Crystal & Symmetry & Case & Method & Remark & Result \\
\hline
Mn2GaC & P63/mmc & on the lattice of Mo2GaC & PET-OMat-S (machine-learned potential) & without LO-TO splitting & highest zone-center phonon frequency 530 cm-1 \\
In$_{2}$Al$_{4}$P$_{3}$As$_{3}$ & P3m1, #156 & - & DFT-LDA & - & volume 22.8 Å³/atom \\
Cs$_{2}$ZnSnTe$_{4}$ & I$\bar{4}$2m, #121 & - & HLE17 & - & mean electron effective mass 0.63 m_e \\
Y$_{2}$RuSi & P4/mmm, #123 & constrained to the Y$_{2}$RuAl lattice & GGA-PBEsol & - & density of states within about 0.2 eV of the Fermi level 0.487 states/eV per atom; mean Fermi velocity 5.394 10⁵ m/s; Drude plasma energy (mean over directions) 4.749 eV; Drude plasma energy (in the basal plane) 4.400 eV; Drude plasma energy (along c) 5.380 eV; resistivity times mean free path, ρλ (mean over directions) 13.91 10⁻¹⁶ Ω m² \\
MgSnP2 & I-42d & - & r2SCAN meta-GGA & - & density 3.412 g/cm³; mean distance to the nearest neighbour 2.525 Å; lattice constant a 5.893 Å; lattice constant c 11.49 Å; mean distance from the Sn site to its 4 nearest neighbours 2.519 Å \\
NaSnH & Ama2, #40 & - & GGA-PBEsol & without LO-TO splitting & highest zone-center phonon frequency 1296 cm-1 \\
SnPbO$_{3}$ & R3, #146 & - & GGA-PBEsol & - & mean electronic relative permittivity 5.387; long-wavelength refractive index (mean over directions) 2.321 \\
HfSn$_{2}$S$_{6}$ & R$\bar{3}$, #148 & - & r2SCAN+D3(BJ) & - & lattice constant a 6.343 Å; lattice constant c 17.90 Å; density 4.858 g/cm³; mean distance to the nearest neighbour 2.565 Å; shortest distance from S to its first shell of neighbours 2.565 Å; longest distance from S to its first shell of neighbours 2.569 Å \\
Pb$_{3}$GeO$_{8}$ & R$\bar{3}$, #148 & - & PET-OMat-S (machine-learned potential) & - & bulk modulus 140 GPa \\
AgCuZnGeTe$_{4}$ & I$\bar{4}$, #82 & biaxially strained by +1.5% in the (001) plane & DFT-LDA & - & density of states within about 0.2 eV of the Fermi level 0.125 states/eV per atom \\
LaIrGe$_{2}$Sn & I4mm, #107 & - & PET-OMat-S (machine-learned potential) & - & lowest optical phonon at the zone centre (negative if imaginary) 63.62 cm⁻¹ \\
Hg$_{3}$ZnSe$_{2}$Te$_{2}$ & R3m, #160 & - & PET-OMat-S (machine-learned potential) & - & volume 32.0 Å³/atom \\
KNbTe$_{2}$ & P$\bar{6}$m2, #187 & - & GGA-PBEsol & - & shear modulus (Hill average) 27.10 GPa; Young's modulus (Hill average) 68.34 GPa; elastic constant C11 86.36 GPa; elastic constant C12 30.71 GPa; elastic constant C13 26.72 GPa \\
ScCuSi & P$\bar{6}$2m, #189 & constrained to the ScRuSi lattice & HSEsol & - & density of states within about 0.2 eV of the Fermi level 0.366 states/eV per atom \\
Ag$_{3}$In & P$\bar{6}$m2, #187 & - & HSE06 hybrid DFT & - & density of states within about 0.2 eV of the Fermi level 0.186 states/eV per atom \\
Ni$_{3}$In$_{2}$Bi & P$\bar{6}$m2, #187 & - & GGA-PBEsol & without LO-TO splitting & highest zone-center phonon frequency 230 cm-1 \\
NbPt$_{4}$ & I4/m, #87 & - & vdW-DF2 & - & volume 17.4 Å³/atom \\
NbZr$_{2}$C & Cmcm, #63 & - & HSE06 hybrid DFT & - & formation energy -0.23 eV/atom \\
Cu$_{2}$ZnGeTe$_{2}$Se$_{2}$ & P1, #1 & - & BEEF-vdW & - & volume 25.9 Å³/atom \\
tin monophosphide (SnP) & R3m, #160 & - & PET-OMat-S (machine-learned potential) & doubtful: it includes the strain energy of another functional's geometry & formation energy 0.04 eV/atom \\
AgNiSn & P4/nmm, #129 & - & MACE-MPA-0 (machine-learned potential) & - & volume 18.0 Å³/atom \\
Sc$_{6}$CoNi$_{3}$Zn$_{2}$ & I4mm, #107 & - & r2SCAN meta-GGA & - & lowest optical phonon at the zone centre (negative if imaginary) 83.19 cm⁻¹ \\
SrPb$_{5}$Se$_{6}$ & C2/m, #12 & - & PET-OMat-S (machine-learned potential) & - & shear modulus (Hill average) 23.87 GPa; Young's modulus (Hill average) 61.16 GPa; Poisson's ratio (Hill average) 0.281; longitudinal speed of sound in a polycrystal 3.276 km/s; transverse speed of sound in a polycrystal 1.808 km/s; elastic Debye temperature 192.4 K \\
Ca4Pd4ZnHg & C2/m & - & r2SCAN meta-GGA & - & volume 21.9 Å³/atom \\